amorphous InGaZnO4 of low density (5.53 g/cm³), Zn atom (bonded to 4 O; 2.70 Å from the defect) at an O vacancy holding one H (charge +1; as H on metal; the missing O was bonded to 1 In, 2 Ga and 1 Zn; nearest metals Ga at 1.7 Å, In at 2.5 Å, Ga at 2.6 Å, Zn at 2.7 Å and Ga at 3.4 Å) by r²SCAN (remark: not checked against measurements; a learned potential made the glass; without the cell's charged background, about 0.2 eV higher per unit of positive charge; with the core hole its sign may differ) → Zn 1s BE shift (initial state only) vs. mean Zn BE of the defect-free film 0.40 eV, Zn 1s BE shift (initial state only, same atom, defective minus pristine) 0.18 eV